According to HISS, the Al vacancy (V_{Al}) in AlN (total magnetization (μB): 2 for q = +1, 3 for q = 0) (remark: may be a broken-symmetry spin state; such values missed their lab check) has a ΔE_rel at q = +1, initial geometry q = 0 of 0.77 eV, a SHR in charge state +1, from the geometry of charge state 0 of 11, a ħΩ (charge +1, +1/0 configuration coordinate) of 63 meV, a ΔE_rel at q = 0, initial geometry q = +1 of 0.59 eV, a SHR in charge state 0, from the geometry of charge state +1 of 8.1 and a ħΩ (charge 0, +1/0 configuration coordinate) of 62 meV.

At the HSE06-D3//r2SCAN+rVV10 level, MeCHO adsorbed on hydroxylated anatase TiO2(001), with 4.7 terminal OH per nm² (adsorbed without dissociation, 0.78/nm²) (remark: not checked against measurements; the real surface's reconstruction is left out; at best metastable, as a reacted form is lower in r2SCAN+rVV10) shows an adsorption energy (negative if bound) of -0.66 eV.

At the DFT-r2SCAN level, an O atom (neighbours Ga at 1.86 Å (which has 4 O), Ga at 1.90 Å (4 O), In at 2.26 Å (6 O); 2.5 Å from the defect) at interstitial H (charge -1; as H on metal; nearest metals Ga at 1.7 Å, Ga at 1.7 Å, Ga at 2.8 Å, Ga at 3.1 Å and Zn at 3.3 Å) in non-crystalline In–Ga–Zn oxide with [In]:[Ga]:[Zn] = 2:1:1 (remark: not checked against measurements; a learned potential made the glass; usually not the lowest form at this charge; without the cell's charged background, about 0.2 eV higher per unit of positive charge; with the core hole its sign may differ) shows an initial-state O 1s core-level binding energy shift relative to the O average in the defect-free film of -0.16 eV and an initial-state O 1s core-level binding energy shift relative to the same atom in the defect-free structure of -0.60 eV.

At the r2SCAN-D4//PBE0-D3(BJ) level, the gas-phase reaction ZrCp(OiPr)3 → ZrCpH(OiPr)2 + Me2CO (remark: not checked against measurements; the saddle lies below the separated products) shows a one-step enthalpy of the transition state relative to the reactants at 298 K of 187.4 kJ/mol.

At the HSE06 ΔSCF on r2SCAN geometries level, a vacancy–Mg defect pair (V_{O}–Mg_{Si}) in α-quartz SiO₂ (charge 0, atom: O with 1 Si at 1.55 Å and 1 Mg at 1.82 Å, 1.8 Å from the defect) (remark: such values missed their lab check; an unsure alignment) shows an EB(O 1s) − EB(O 1s, perfect crystal) of -2.59 eV.

At the HSE06 ΔSCF on r2SCAN+rVV10 geometries level, a C atom (in C6H19AlN3; bonded to 3 H and N; C-N 1.45 Å; one of 4 alike) of reacted Al(NMe2)3 (turned into C6H19AlN3 (with H from the slab, on Al and O)) on am-Al₂O₃ with a surface OH concentration of 7.2 per nm² (at a coverage of 0.90/nm²) (remark: not checked against measurements; one small patch, and a learned potential made the glass; the surface is metastable, as it has a lower form; other products may be lower) shows a binding-energy shift of the C 1s photoelectron peak relative to C attached to 3 H and one N in gaseous tris(dimethylamino)alane of 0.19 eV.

According to RPBE + defect scattering theory, the Mo vacancy (V_{Mo}) in cubic Mo₃Si in Pm3̄n, no. 223 (remark: not checked against measurements) has a dρ_0/dc (c → 0) of 22.2 μΩ cm per at.%.

According to r2SCAN+rVV10//rev-vdW-DF2, Mo(cyclo[CCHCHCHCHCH]) adsorbed on Si-terminated hexagonal MoSi2(10-11) (remark: the same calculation in rev-vdW-DF2 missed its lab check) has an E_form (ref. Mo(s), CH₄(g), H₂(g)) of 6.37 eV.